antiparallel bilayer of H-WTe2 on GaS in AbbA BaB stacking, stacking listed bottom to top, anions in uppercase, layers strained to a common in-plane lattice constant by HSE06 on r2SCAN+rVV10 geometries (remark: not checked against measurements) → E<sub>v</sub>(K) vs. top-surface vacuum level -5.027 eV, projected weight of the highest-energy valence band state on layer 1 from the bottom 0.00 %, projected weight of the highest-energy valence band state on layer 2 from the bottom 100 %, conduction band edge at K with respect to the vacuum level above the slab -3.612 eV, CBM weight on layer 1 from the bottom 0.00 %, CBM weight on layer 2 from the bottom 100 %
monolayer SnSSe on monolayer GaSe, S-Sn-Se from the bottom, in AbbA BaC stacking, stacking listed bottom to top, anions in uppercase, layers strained to a common in-plane lattice constant by rev-vdW-DF2 with spin-orbit coupling (remark: not checked against measurements) → valence-band maximum (VBM) energy referenced to the upper vacuum level, at a fraction 0.21 of the path from Γ to K -5.711 eV, projected weight of the highest-energy valence band state on layer 1 from the bottom 88 %, projected weight of the highest-energy valence band state on layer 2 from the bottom 12 %, CBM energy at the M point referenced to the top-surface vacuum level -5.367 eV, CBM weight on layer 1 from the bottom 3 %, CBM weight on layer 2 from the bottom 97 %
Janus WSSe homobilayer with atomic sequence S-W-Se-Se-W-S and stacking sequence AbA BcB from bottom to top, at 2 GPa vertical pressure, sites listed from the bottom up, capitals for anions by LDA (remark: not checked against measurements) → valence band edge E<sub>v</sub> relative to the vacuum above the top surface -5.811 eV, vacuum-aligned CBM (top-side vacuum reference) -4.508 eV
antiparallel bilayer of H-WTe2 on PtS2 in AbC BaB stacking, stacking listed bottom to top, anions in uppercase, layers strained to a common in-plane lattice constant by rev-vdW-DF2 (remark: not checked against measurements) → valence band edge E<sub>v</sub> relative to the vacuum above the top surface -4.920 eV, vacuum-aligned CBM (top-side vacuum reference) -4.494 eV
a bilayer of GaSe-type Ga2SSe (Se-Ga-Ga-S from the bottom) on GaS in AbbA BaaB stacking, sites lettered from the bottom, anions in capitals, strained to a common lattice by optB86b-vdW (remark: not checked against measurements) → valence band edge E<sub>v</sub> relative to the vacuum above the top surface -6.178 eV, vacuum-aligned CBM (top-side vacuum reference) -4.342 eV
bilayer of GaSe-type Ga2SSe (Se-Ga-Ga-S from the bottom) on PtSe2 in AbC AbbA stacking, stacking listed bottom to top, anions in uppercase, layers strained to a common in-plane lattice constant by r2SCAN+rVV10 (remark: not checked against measurements) → valence-band maximum (VBM) energy referenced to the upper vacuum level, at a fraction 0.21 of the path from Γ to K -5.815 eV, projected weight of the highest-energy valence band state on layer 1 from the bottom 62 %, projected weight of the highest-energy valence band state on layer 2 from the bottom 38 %, conduction band edge at a fraction 0.48 of the Γ→M path, referenced to the vacuum level above the slab -4.385 eV, CBM weight on layer 1 from the bottom 96 %, CBM weight on layer 2 from the bottom 4 %
6-layer stack of BN in Ab Bc Ab Bc Ca Ab stacking, bottom-up stacking notation, uppercase anions by optB86b-vdW (remark: not checked against measurements) → valence band edge E<sub>v</sub> relative to the vacuum above the top surface -5.576 eV, vacuum-aligned CBM (top-side vacuum reference) -1.548 eV
bilayer of GaSe-type GaInS2 (S-In-Ga-S from the bottom) on GaSe-type GaInS2 (S-Ga-In-S from the bottom) in AbbA CbbC stacking, bottom-up stacking notation, uppercase anions by rev-vdW-DF2 (remark: not checked against measurements) → valence band edge E<sub>v</sub> relative to the vacuum above the top surface -6.072 eV, vacuum-aligned CBM (top-side vacuum reference) -4.678 eV
monolayer PtSSe on monolayer HfS<sub>2</sub>, Se-Pt-S from the bottom, in AbC AbC stacking, stacking listed bottom to top, anions in uppercase, layers strained to a common in-plane lattice constant by rev-vdW-DF2 with spin-orbit coupling (remark: not checked against measurements) → valence-band maximum (VBM) energy referenced to the upper vacuum level, at a fraction 0.41 of the path from Γ to K -6.437 eV, projected weight of the highest-energy valence band state on layer 1 from the bottom 1 %, projected weight of the highest-energy valence band state on layer 2 from the bottom 99 %, CBM energy at the M point referenced to the top-surface vacuum level -6.060 eV, CBM weight on layer 1 from the bottom 99 %, CBM weight on layer 2 from the bottom 1 %
GaSe-like AlS monolayer supported on a polar α-In<sub>2</sub>Se<sub>3</sub>-like Ga<sub>2</sub>S<sub>3</sub> monolayer, 1×1/1×1 commensurate cells, polar layer strained to fit, polarization directed away from AlS (GaSe type), which sits on the polar layer's sixfold face by r2SCAN+rVV10 (remark: not checked against measurements) → valence-band maximum (VBM) energy referenced to the upper vacuum level, at a fraction 0.37 of the path from Γ to K -6.357 eV, projected weight of the highest-energy valence band state on layer 1 from the bottom 6 %, projected weight of the highest-energy valence band state on layer 2 from the bottom 94 %, CBM energy at the M point referenced to the top-surface vacuum level -4.911 eV, CBM weight on layer 1 from the bottom 98 %, CBM weight on layer 2 from the bottom 2 %
an antiparallel bilayer of CdBr2 in AbC AcB stacking, sites lettered from the bottom, anions in capitals by optB86b-vdW (remark: not checked against measurements) → valence band edge E<sub>v</sub> relative to the vacuum above the top surface -7.265 eV, vacuum-aligned CBM (top-side vacuum reference) -4.301 eV
bilayer of GaSe-type Ga2SSe (S-Ga-Ga-Se from the bottom) on GaSe in AbbA BaaB stacking, stacking listed bottom to top, anions in uppercase, layers strained to a common in-plane lattice constant by rev-vdW-DF2 with spin-orbit coupling (remark: not checked against measurements) → valence-band maximum (VBM) energy referenced to the upper vacuum level, at a fraction 0.14 of the path from Γ to K -5.575 eV, projected weight of the highest-energy valence band state on layer 1 from the bottom 65 %, projected weight of the highest-energy valence band state on layer 2 from the bottom 35 %, conduction band edge at Γ with respect to the vacuum level above the slab -4.195 eV, CBM weight on layer 1 from the bottom 14 %, CBM weight on layer 2 from the bottom 86 %
bilayer of GaSe-type Ga2SSe (Se-Ga-Ga-S from the bottom) on ZrS2 in AbC BaaB stacking, stacking listed bottom to top, anions in uppercase, layers strained to a common in-plane lattice constant by optB86b-vdW (remark: not checked against measurements) → valence band edge E<sub>v</sub> relative to the vacuum above the top surface -6.243 eV, vacuum-aligned CBM (top-side vacuum reference) -5.689 eV
parallel bilayer of CdI<sub>2</sub>-type ZnBr<sub>2</sub> on ZrS<sub>2</sub> in AbC BcA stacking, stacking listed bottom to top, anions in uppercase, layers strained to a common in-plane lattice constant by LDA (remark: not checked against measurements) → valence band edge E<sub>v</sub> relative to the vacuum above the top surface -6.462 eV, vacuum-aligned CBM (top-side vacuum reference) -5.470 eV
bilayer of PtSSe (S-Pt-Se from the bottom) on PtSSe (Se-Pt-S from the bottom) in AcB AcB stacking, bottom-up stacking notation, uppercase anions by LDA (remark: not checked against measurements) → valence band edge E<sub>v</sub> relative to the vacuum above the top surface -4.824 eV, vacuum-aligned CBM (top-side vacuum reference) -4.577 eV
bilayer of WSiGeN4 (N-Si-N-W-N-Ge-N from the bottom) in AbBcBbA CbBaBbC stacking, bottom-up stacking notation, uppercase anions by LDA (remark: not checked against measurements) → valence band edge E<sub>v</sub> relative to the vacuum above the top surface -5.680 eV, vacuum-aligned CBM (top-side vacuum reference) -4.504 eV
CuYP<sub>2</sub>Se<sub>6</sub> monolayer, CuInP<sub>2</sub>S<sub>6</sub> structure type, up-polarized, optimized from a polar initial structure by PBEsol (remark: not checked against measurements; another form is lower than the polar one) → valence band edge E<sub>v</sub> relative to the vacuum above the top surface -5.524 eV, vacuum-aligned CBM (top-side vacuum reference) -4.239 eV
bilayer of α-In2Se3-type Ga2Te3 (fourfold side down) on α-In2Se3-type Ga2Te3 (fourfold side up) in AcBbA BaAcB stacking, bottom-up stacking notation, uppercase anions by LDA (remark: not checked against measurements; rough, as the gap is nearly or fully closed; a layer's own planes slip at some shifts, so it may keep its form only by symmetry) → valence band edge E<sub>v</sub> relative to the vacuum above the top surface -5.231 eV, vacuum-aligned CBM (top-side vacuum reference) -5.211 eV
bilayer of GaSe-type In2SSe (S-In-In-Se from the bottom) in AbbA BccB stacking, bottom-up stacking notation, uppercase anions by LDA (remark: not checked against measurements) → valence band edge E<sub>v</sub> relative to the vacuum above the top surface -5.831 eV, vacuum-aligned CBM (top-side vacuum reference) -4.640 eV
an antiparallel bilayer of H-WTe2 on HfS2 in AbC AcA stacking, sites lettered from the bottom, anions in capitals, strained to a common lattice by rev-vdW-DF2 with spin-orbit coupling (remark: not checked against measurements; rough, as the gap is nearly or fully closed) → E<sub>v</sub>(K) vs. top-surface vacuum level -4.678 eV, projected weight of the highest-energy valence band state on layer 1 from the bottom 1 %, projected weight of the highest-energy valence band state on layer 2 from the bottom 99 %, CBM energy at the M point referenced to the top-surface vacuum level -4.904 eV, CBM weight on layer 1 from the bottom 98 %, CBM weight on layer 2 from the bottom 2 %
PtSSe (S/Pt/Se, bottom to top) atop monolayer SnS<sub>2</sub>, AbC AcB stacking, stacking listed bottom to top, anions in uppercase, layers strained to a common in-plane lattice constant by rev-vdW-DF2 (remark: not checked against measurements) → valence band edge E<sub>v</sub> relative to the vacuum above the top surface -5.592 eV, vacuum-aligned CBM (top-side vacuum reference) -4.713 eV
α-In<sub>2</sub>Se<sub>3</sub>-type Al<sub>2</sub>S<sub>2</sub>Se monolayer ordered S-Al-S-Al-Se upward, polar form = fourfold metal below, reversed form = fourfold metal above, evaluated at the polar form's lattice by r2SCAN (remark: not checked against measurements) → valence band edge E<sub>v</sub> relative to the vacuum above the top surface -5.462 eV, vacuum-aligned CBM (top-side vacuum reference) -2.628 eV
antiparallel MgBr<sub>2</sub>/GaSe heterobilayer with AbbA CbA stacking (MgBr<sub>2</sub> on top), stacking listed bottom to top, anions in uppercase, layers strained to a common in-plane lattice constant by rev-vdW-DF2 with spin-orbit coupling (remark: not checked against measurements) → valence-band maximum (VBM) energy referenced to the upper vacuum level, at a fraction 0.21 of the path from Γ to K -5.788 eV, projected weight of the highest-energy valence band state on layer 1 from the bottom 96 %, projected weight of the highest-energy valence band state on layer 2 from the bottom 4 %, conduction band edge at Γ with respect to the vacuum level above the slab -4.057 eV, CBM weight on layer 1 from the bottom 97 %, CBM weight on layer 2 from the bottom 3 %
a bilayer of BiTeCl (Te-Bi-Cl from the bottom) in AbC BaC stacking, sites lettered from the bottom, anions in capitals by optB86b-vdW (remark: not checked against measurements) → valence band edge E<sub>v</sub> relative to the vacuum above the top surface -6.994 eV, vacuum-aligned CBM (top-side vacuum reference) -5.985 eV